Calculated properties

r2SCAN+rVV10 run on Nb5Cr4Fe (101) in P4/mmm, 6.0 Å film finished: magnetic moment = 0.89 μB/atom
HISS run on ordered Hg0.5Zn0.5S0.5Se0.5 in P222_1 finished: calculated band gap = 1.53 eV
r2SCAN+D3(BJ) run on BiSbP2Te6 in Cm finished: density = 6.227 g/cm³, mean distance to the nearest neighbour = 2.747 Å, lattice constant a = 14.58 Å, lattice constant b = 4.105 Å, lattice constant c = 10.42 Å, β of the conventional cell = 97.83 °
HISS run on Nb2Fe in I4/mcm, Mn substitutional on Fe, 1 in 8 finished: density of states within about 0.4 eV of the Fermi level = 0.688 states/eV per atom
r2SCAN-L run on Ta5CdS12 in P31m, middle pair finished: density of states within about 0.4 eV of the Fermi level = 0.337 states/eV per atom
GGA-PBEsol run on Sr3Al3Ge2SbO14 in P321, Na substituting for Sr, 1 in 6 finished: net spin moment of the cell = 1 μB, largest spin moment on one atom = 0.094 μB
r²SCAN run on Y4Ni2SnGe4 in P-1, Ga substitutional on Ge (8-fold site), 1 in 12 finished: density of states within about 0.4 eV of the Fermi level = 0.410 states/eV per atom
LDA run on Fe2Al (001) in I4_1/amd, 16.7 Å film finished: magnetic moment = 1.35 μB/atom
r²SCAN run on rock-salt SnSe, Nb substitutional on Sn, 12.5% Nb (remark: doubtful: the moment doesn't fit the electron count, so bands are partly filled on this k-mesh) finished: net spin moment of the cell = 2.878 μB, largest spin moment on one atom = 2.171 μB
r²SCAN run on HfCu4Zn in F-43m, Zr substitutional on Hf, 1 in 4 finished: density of states within about 0.4 eV of the Fermi level = 0.281 states/eV per atom
MACE-MPA-0 (machine-learned potential) run on Pb2CdS2Se in P1 finished: formation energy = -0.53 eV/atom
r²SCAN run on LaAlGe2 in Cmcm, (001) surface, 4.7 Å film (remark: doubtful) finished: density of states within about 0.2 eV of the Fermi level = 0.388 states/eV per atom
HISS run on Cs2K2OsO4 in C2/m, (010) surface, 9.6 Å film finished: calculated band gap = 1.89 eV
HSE12s run on YRe4Si2 in P4_2/mnm finished: density of states within about 0.4 eV of the Fermi level = 0.361 states/eV per atom
GGA-PBEsol run on Sc5SbTe4 in I4/m, Br substitutional on Te, 1 in 12 finished: density of states within about 0.4 eV of the Fermi level = 0.713 states/eV per atom
GGA-PBEsol run on tetragonal scheelite BiVO4 finished: calculated widest gap near the Fermi level = 2.093 eV, calculated gap between filled and empty levels = 2.093 eV